Simulation summary

[r2SCAN+U] trigonal Cu2FeIrO4 in P-3m1, No. 164: second-order elastic constant C11 = 223 GPa, second-order elastic constant C12 = 104 GPa, second-order elastic constant C13 = 151 GPa, second-order elastic constant C33 = 403 GPa, second-order elastic constant C44 = 23.8 GPa, second-order elastic constant C14 = 4.0 GPa